Simulation summary

1. cubic ordered Hf0.75Ti0.25N (Pm-3m, No. 221), spin-orbit: if heavy: Eliashberg theory (on r2SCAN's linear response, with PBEsol's spin-orbit correction) ξ0 (clean limit, r2SCAN + any SOC correction) 33 nm, superconducting gap variation across the Fermi surface (r2SCAN, SOC-corrected where applicable) 42 %, λ⟨ω²⟩ (r2SCAN, with any SOC correction) 1100 meV²
2. Li17Mg5Pd7Ge7Te4 (R3m): r2SCAN+rVV10 volume per atom 17 A^3/atom